Q: What does SevenNet-0 (machine-learned potential) give for Ag1 Lu1 S1 Se2 Sr1 [Cmcm, orthorhombic]?
A: The enthalpy of formation is -1.53 eV/atom.

Task: estimate the DFT (r2SCAN) result for C$_{8}$H$_{4}$Cr$_{2}$S$_{8}$P$_{2}$ [Cmce, orthorhombic] (remark: doubtful: it includes the strain energy of another functional's geometry).
Answer: enthalpy of formation 0.40 eV/atom